Calculated properties

metallic silver (Ag) (space group Fm-3m, no. 225), (3 1 1) slab, 15.9 Å film
functional: PET-OMat-S (machine-learned potential)
surface energy: 0.83 J/m²
measured: Ag (Fm-3m): mean surface energy 1.12 J/m² (polycrystal)

Y2IrSi(0 1 0) (space group Amm2, no. 38), 8.3 Å film
functional: r2SCAN+D3(BJ)-ATM+SOC
remark: doubtful: it includes the strain energy of another functional's geometry
surface energy: 1.57 J/m²